Relaxed structures from a DFT study of the reaction Al(CH3)3* → Al(CH3)2* + CH3* on Al-terminated γ-TiAl(110) precovered with 6.6 I per nm²

They can include metastable forms and reference structures, such as a clean host or a free molecule. Learned potentials proposed many of the starting structures, and made any amorphous part.

A slab (Al48I9Ti36), relaxed in rev-vdW-DF2 with the first 48 atoms held:
93
Lattice="12.1905 0 0 -4.0635 11.2331 0 0 0 25" pbc="T T F"
Al 0 1.404 6
Al 4.064 1.404 6
Al 8.127 1.404 6
Al 0 4.212 6
Al 4.064 4.212 6
Al 8.127 4.212 6
Al 0 7.021 6
Al 4.064 7.021 6
Al 8.127 7.021 6
Al 0 9.829 6
Al 4.064 9.829 6
Al 8.127 9.829 6
Ti 2.032 0 7.404
Ti 6.095 0 7.404
Ti 10.159 0 7.404
Ti 2.032 2.808 7.404
Ti 6.095 2.808 7.404
Ti 10.159 2.808 7.404
Ti -2.032 5.617 7.404
Ti 2.032 5.617 7.404
Ti 6.095 5.617 7.404
Ti -2.032 8.425 7.404
Ti 2.032 8.425 7.404
Ti 6.095 8.425 7.404
Al 0 1.404 8.808
Al 4.064 1.404 8.808
Al 8.127 1.404 8.808
Al 0 4.212 8.808
Al 4.064 4.212 8.808
Al 8.127 4.212 8.808
Al 0 7.021 8.808
Al 4.064 7.021 8.808
Al 8.127 7.021 8.808
Al 0 9.829 8.808
Al 4.064 9.829 8.808
Al 8.127 9.829 8.808
Ti 2.032 0 10.212
Ti 6.095 0 10.212
Ti 10.159 0 10.212
Ti 2.032 2.808 10.212
Ti 6.095 2.808 10.212
Ti 10.159 2.808 10.212
Ti -2.032 5.617 10.212
Ti 2.032 5.617 10.212
Ti 6.095 5.617 10.212
Ti -2.032 8.425 10.212
Ti 2.032 8.425 10.212
Ti 6.095 8.425 10.212
Al 0.018 1.402 11.59
Al 4.055 1.359 11.599
Al 8.126 1.421 11.607
Al 4.064 4.198 11.614
Al 8.129 4.2 11.565
Al 4.069 7.009 11.598
Al 8.111 6.985 11.619
Al -0.002 9.801 11.573
Al 8.126 9.819 11.631
Al 4.07 9.86 11.641
Al 0.012 4.248 11.655
Al -0.004 7.036 11.683
Ti 2.052 2.718 12.945
Ti 10.23 0.113 13.019
Ti 2.058 5.67 13.031
Ti 6.073 8.34 12.982
Ti 6.04 0.003 13.109
Ti 5.96 2.722 13.101
Ti 10.305 2.841 13.115
Ti 6.047 5.548 13.101
Ti 10.119 5.649 13.109
Ti -2.177 8.361 13.133
Ti 2.188 8.441 13.125
Ti -2.032 11.157 13.073
Al 8.069 4.092 14.098
Al 0.003 9.69 14.128
Al 8.186 1.378 14.253
Al 3.766 4.168 14.332
Al 7.794 9.813 14.362
Al 4.461 9.861 14.374
Al 0.066 1.389 14.478
Al 3.935 1.365 14.594
Al 0.14 6.971 14.579
Al 4.11 6.993 14.619
Al 7.906 7.023 14.611
Al 0.63 4.162 14.712
I 10.127 4.363 15.711
I 6.021 4.135 15.842
I -2.155 9.836 15.827
I 2.261 9.921 15.816
I 0.614 2.462 17.001
I 3.988 6.897 17.226
I 0.035 6.992 17.218
I 7.951 7.126 17.233
I 4.195 1.29 17.258
